First-principles data

Crystal, System, Method, Remark, Isotropic HFCC of ¹⁰¹Ru [MHz], Axial HFC constant b for Ru-101 (A_parallel = a + 2b) [MHz]
m-zirconium dioxide, "Ru_Zr center, charge -1, spin 1/2, about C1 symmetry, nucleus: Ru with 6 O at 1.99 to 2.23 Å, part of the defect and with the most spin", r2SCAN on HSE06 geometries, "transition-metal guests' couplings missed their lab check; the orbital term is left out, and may be large", 88.8, 24.5